When neutral V_Zr in ZrTi4N5 in R-3m, no. 166 (supercell size: 40 atoms) is calculated with DFT-PBEsol, the density of states within about 0.4 eV of the Fermi level is 0.370 states/eV per atom.
We ran DFT-PBEsol on Cd substituting for Sb (5-fold site) in SrCu2Sb2 in P4/nmm (12.5% Cd) and found that its density of states within about 0.4 eV of the Fermi level is 0.292 states/eV per atom.